Computed values

| Compound | Space group | Case | Functional | Remark | Vacuum work function [eV] | experiment |
|---|---|---|---|---|---|---|
| PbSnSe2 | R-3m | (11-20) surface, 10.6 Å film | DFT (LDA) | - | 4.42 | - |
| CrB-type NbB(100) surface | - | 9.8 Å film | SCAN+rVV10 | - | 4.09 | NbB (Cmcm): work function = 3.58 eV (extrapolated to 0 K from linear high-temperature dependence) |
| TiIr2RhAl4 | R-3m | (11-20) surface, 8.5 Å film | HISS | not the ground state; doubtful | 4.69 | - |
| intermetallic Pt2NiCuAl6(010) surface | Cm | 6.2 Å film | DFT-r2SCAN | - | 4.66 | - |
| intermetallic TiFeIrGa(110) surface | F-43m | 8.4 Å film | DFT-PBEsol | - | 4.65 | - |
| BaPt2Al2 | I4/mmm | (101) surface, 8.0 Å film | DFT-HSE06 | - | 4.04 | - |
| Hf3Mn2Pd | P4/mmm | (110) surface, 9.0 Å film | DFT-r2SCAN | doubtful: the cells may differ in a second way, such as a distortion that only some of them made, so their differences needn't come from the stated change | 4.06 | - |
| cobalt zinc germanide Co3Zn2Ge2 | - | (0001) surface slab, about 13 Å thick (on the ordered crystal's own axes), with Ag for the outermost Zn | vdW-DF2 | - | 4.45 | - |
| lanthanum chromium nitride La3Cr2N6 | I4/mmm | (101) facet, 7.5 Å film | DFT-PBEsol | - | 3.50 | - |
| intermetallic Sc3Zr(11-20) surface | P-6m2 | 8.1 Å film | DFT (LDA) | - | 3.23 | - |
| cobalt gallium germanide CoGaGe | - | (110) surface slab, about 10 Å thick (on the ordered crystal's own axes) | AM05 | - | 4.44 | - |
| intermetallic MgZn6Ga2(010) surface | Immm | 14.9 Å film | BEEF-vdW | - | 4.45 | - |